Computed values

When the (310) surface of InAl2N3 in Cmc21 (ending in InAlN2 over Al) is calculated with r2SCAN, the outer atoms move out from slab middle (In) is -0.09 Å, the outer atoms move out from slab middle (Al) is -0.30 Å and the outer atoms move out from slab middle (N) is -0.04 Å.
We ran r2SCAN on the (10-11) facet of CaNi2Si in P6_3/mmc, no. 194 (terminated by a half-occupied layer of Si over Ni) and found that its outer atoms move out from slab middle (Si) is -0.14 Å.
We ran r2SCAN on the (110) facet of Nb4V2Si5 in Ibam, no. 72 (terminated by Si over Si and Si) and found that its outer atoms move out from slab middle (Si) is 0.01 Å.
We ran r2SCAN on the (10-11) facet of CaAl2Ge2 in P-3m1, no. 164 (terminated by Al over Ge) and found that its outer atoms move out from slab middle (Al) is -0.34 Å.
When the (010) facet of Na2Zn2O3 in P2_1/c, no. 14 (terminated by Na over Zn) is calculated with r2SCAN, the outer atoms move out from slab middle (Na) is 0.03 Å.
We ran r2SCAN on the (110) surface of MgHg2 in I4/mmm (ending in MgHg2 over MgHg2) and found that its outer atoms move out from slab middle (Hg) is 0.08 Å and its outer atoms move out from slab middle (Mg) is -0.14 Å.
When the (101) facet of PrCoSb2 in P4/nmm, no. 129 (terminated by Sb over CoSb) is calculated with r2SCAN, the outer atoms move out from slab middle (Sb) is 0.06 Å.
When the (010) facet of Fe3Al2Si3 in P-1, no. 2 (terminated by Si over Al) is calculated with r2SCAN, the outer atoms move out from slab middle (Si) is -0.16 Å.
When the (001) facet of Ba3Ga4O9 in P-1, no. 2 (terminated by Ga over 3 O, Ba and BaGaO) is calculated with r2SCAN, the outer atoms move out from slab middle (Ga) is -0.36 Å.
When the (100) surface of Pd(SO4)2 in C2/m (ending in O over S, O and 2 O) is calculated with r2SCAN+rVV10, the outer atoms move out from slab middle (O) is 0.04 Å.
We ran r2SCAN on the (001) facet of Ru2PdGa3 in Cmmm, no. 65 (terminated by a half-occupied layer of Ga over Ru2Pd) and found that its outer atoms move out from slab middle (Ga) is -0.24 Å.
When the (100) facet of CsCl-type HfRu (terminated by a half-occupied layer of Ru over Hf) is calculated with r2SCAN, the outer atoms move out from slab middle (Ru) is -0.31 Å.
We ran r2SCAN on the (111) facet of WMo2 in Fmmm, no. 69 (terminated by a half-occupied layer of W over Mo) and found that its outer atoms move out from slab middle (W) is -0.22 Å.
When the (010) surface of BaO3 in Aea2 (ending in O over BaO) is calculated with r2SCAN, the outer atoms move out from slab middle (O) is -0.11 Å.
When the (10-11) surface of La3YO6 in R-3 (ending in half a plane of Y over O) is calculated with r2SCAN, the outer atoms move out from slab middle (Y) is 0.03 Å.
When the (100) facet of Mg5Zn2 in C2/c, no. 15 (terminated by Mg over MgZn) is calculated with r2SCAN, the outer atoms move out from slab middle (Mg) is -0.06 Å.
We ran r2SCAN on the (103) facet of CaPd2Si2 in I4/mmm, no. 139 (terminated by Pd over Si) and found that its outer atoms move out from slab middle (Pd) is -0.28 Å.
When the (10-11) surface of Ge2Te3 in P-31m (ending in Te over Ge) is calculated with r2SCAN+rVV10, the outer atoms move out from slab middle (Te) is -0.13 Å.
When the (010) facet of As4Se2S3 in C2/c, no. 15 (terminated by S over Se2S2) is calculated with r2SCAN+rVV10, the outer atoms move out from slab middle (S) is -0.06 Å.
We ran r2SCAN+U on the (001) surface of α-FeSO4 in Cmcm (ending in half a plane of Fe over O) and found that its outer atoms move out from slab middle (Fe) is -0.38 Å.
We ran r2SCAN on the (100) facet of La2MgZnSe5 in Cmc2_1, no. 36 (terminated by La2MgZnSe5 over La2MgZnSe5) and found that its outer atoms move out from slab middle (La) is -0.20 Å, its outer atoms move out from slab middle (Mg) is -0.45 Å and its outer atoms move out from slab middle (Zn) is -0.31 Å.
We ran r2SCAN+rVV10 on the (001) facet of C2H4LiO5P in P2_1/c, no. 14 (terminated by H over LiO) and found that its outer atoms move out from slab middle (H) is -0.03 Å.
We ran r2SCAN on the (10-11) facet of GdScO3 in P6_3/mmc, no. 194 (terminated by a half-occupied layer of Gd over 2 O) and found that its outer atoms move out from slab middle (Gd) is -0.28 Å.
We ran r2SCAN on the (01-12) surface of Mg2Ni3Rh in R-3m (ending in half a plane of Ni over Mg) and found that its outer atoms move out from slab middle (Ni) is -0.12 Å.